Formula; System; Method; Remark; Result
a-SiC:H with 42 at.% H (modeled as Si40C44H60); reaction Si-CH3 + H2O → Si-OH + CH4 of one molecule with one Si-CH3 bond, one Si–C bond (1.85 Å, chosen for a low saddle-point energy), Si under attack 4-fold coordinated by C, leaving C shared by 3 H and 1 Si at 105°, 111° and 116° to the bond; transition-state theory on r²SCAN+rVV10; "not checked against measurements; the glass is a bond-switching model; may be several orders of magnitude too high; no tunnelling or back reaction"; "log10(k/s⁻¹) at 25 °C, with the molecule already next to the bond -22.3; log10(r/s⁻¹) for the per-bond rate r at 25 °C and an equilibrium gas pressure of 1 bar -22.4"
H in-diffusion at Ni/Si-terminated NiSi(010); axes b < a < c, 1.7 H atoms/nm², from its most stable site up to 2.15 Å deep to that 2.15 to 4.3 Å deep, no tunneling; rev-vdW-DF2 + harmonic transition-state theory; not checked against measurements; "log10 of the rate coefficient in 1/s at 200 °C 10.0; log10 of the rate coefficient in 1/s at 300 °C 10.6; log10 of the rate coefficient in 1/s at 400 °C 11.1"